Calculated properties

[DFT (PBEsol)] Ta₅TiC₅Si (Cm): density of states within about 0.4 eV of the Fermi level = 0.329 states/eV per atom, shear modulus (Hill average) = 111.9 GPa, Young's modulus (Hill average) = 279.0 GPa, Poisson's ratio (Hill average) = 0.246
[DFT (PBEsol)] Ir₃Ni (P4/mmm): lowest optical phonon at the zone centre (negative if imaginary) = 108.9 cm⁻¹
[DFT (r2SCAN)] La₂BiO₅ (C2), v_O⁰ (site 4 of 5), 32-atom cell, from the pure elements (remark: doubtful: a reported test of magnetic order or of stability may not show what is said of it): defect formation energy = 1.08 eV
[DFT (r2SCAN)] ordered Mg₀.₅Zn₀.₅Pd (P4/mmm): bulk modulus = 130 GPa